DFT-HSE06 run on orthorhombic SrPdIn4 [#63] finished: Debye temperature derived from elastic moduli = 222.9 K
PET-MAD-S 1.6 (machine-learned potential) run on monoclinic Fr5BrClI3 [#8] finished: Debye temperature derived from elastic moduli = 78.38 K
EAM (force field) run on monoclinic Co4Pd3Pt [#8] finished: Debye temperature derived from elastic moduli = 291.0 K
SevenNet-0 (machine-learned potential) run on orthorhombic Pd5AuCu4 [#38] finished: Debye temperature derived from elastic moduli = 221.6 K